The reaction Si-H + NH3 → Si-NH2 + H2 of one molecule with one Si-H bond in amorphous hydrogenated silicon with 10 at.% hydrogen content (simulated as H12Si108) (at one 1.51 Å bond picked for a low product, with the attacked Si bonded to 1 H and 3 Si, and the leaving H to 1 Si, in the product) was studied in r²SCAN+rVV10 (remark: a learned potential made the glass), where its distance from the attacked Si to the molecule's N equals 1.75 Å.